When a Zn atom (neighbours O at 1.99, 2.00 and 2.02 Å; H at 1.55 Å; nearest metal Zn at 2.93 Å; 1.55 Å from the defect) at interstitial H (charge -1; as H on metal; nearest metals Zn at 1.5 Å, Zn at 1.8 Å, Zn at 2.1 Å, Zn at 2.7 Å and Zn at 3.1 Å) in a-InZnO (In:Zn = 1:3) is calculated with r²SCAN (remark: such values missed their lab check; a learned potential made the glass; usually not the lowest form at this charge), the C_Q(⁶⁷Zn) is -15.5 MHz and the EFG tensor asymmetry is 0.64. When a Zn atom (bonded to 4 O; 3.60 Å from the defect) at an O vacancy (charge 0; the missing O was bonded to 2 Ga and 1 Zn; nearest metals Ga at 1.5 Å, Ga at 1.7 Å, Ga at 3.5 Å, Ga at 3.6 Å and Zn at 3.6 Å) in a-GaZnO (Ga:Zn = 1:1) is calculated with r²SCAN (remark: such values missed their lab check; a learned potential made the glass; includes a lasting rearrangement of the glass; the sign means little, as η is near 1), the C_Q(⁶⁷Zn) is -14.8 MHz and the EFG tensor asymmetry is 0.93. When a Zn atom (bonded to 4 O at 1.95 to 2.06 Å) in amorphous In-Ga-Zn-O (In:Ga:Zn = 1:2:1) (pristine, quenched model 8) is calculated with r²SCAN (remark: such values missed their lab check; a learned potential made the glass; the sign means little, as η is near 1), the C_Q(⁶⁷Zn) is -21.7 MHz and the EFG tensor asymmetry is 0.91. When a Zn atom (bonded to 4 O at 1.87 to 2.03 Å) in amorphous Ga-Zn oxide (Ga:Zn = 1:2) (defect-free, quenched sample 3) is calculated with r²SCAN (remark: such values missed their lab check; a learned potential made the glass; the sign means little, as η is near 1), the C_Q(⁶⁷Zn) is -15.7 MHz and the EFG tensor asymmetry is 0.98. We ran r²SCAN on a Zn atom (bonded to 4 O; 2.40 Å from the defect) at interstitial H (charge -1; as a hydroxyl; nearest metals Zn at 2.2 Å, Zn at 2.4 Å, Zn at 2.5 Å, Zn at 2.5 Å and Zn at 2.6 Å) in a-InZnO (In:Zn = 1:2) (remark: such values missed their lab check; a learned potential made the glass; it may ionize in a larger cell; metals trap two of the electrons, and in HSE06 such forms are almost never as stable as charge +1; includes a lasting rearrangement of the glass) and found that its C_Q(⁶⁷Zn) is 24.4 MHz and its EFG tensor asymmetry is 0.52. When a Zn atom (bonded to 4 O at 1.98 to 2.03 Å) in a-InZnO (In:Zn = 1:5) (pristine, quenched model 5) is calculated with HSE06 on r2SCAN geometries (remark: such values missed their lab check; a learned potential made the glass), the C_Q(⁶⁷Zn) is 21.6 MHz. When a Zn atom (bonded to 4 O; 2.96 Å from the defect) at interstitial H (charge -1; as a hydroxyl; nearest metals Zn at 2.6 Å, Zn at 2.6 Å, In at 2.7 Å, In at 2.7 Å and Zn at 3.0 Å) in a-InZnO (In:Zn = 1:1) is calculated with LAK on r2SCAN geometries (remark: such values missed their lab check; a learned potential made the glass; it may ionize in a larger cell; metals trap two of the electrons, and in HSE06 such forms are almost never as stable as charge +1; includes a lasting rearrangement of the glass), the C_Q(⁶⁷Zn) is 8.6 MHz. When a Zn atom (bonded to 4 O; 3.04 Å from the defect) at interstitial H (charge -1; as H on metal; nearest metals In at 2.0 Å, In at 2.0 Å, Zn at 2.6 Å, Zn at 3.0 Å and Ga at 3.2 Å) in amorphous In-Ga-Zn oxide (In:Ga:Zn = 5:1:3) is calculated with HSE06 on r2SCAN geometries (remark: such values missed their lab check; a learned potential made the glass; usually not the lowest form at this charge), the C_Q(⁶⁷Zn) is -16.6 MHz.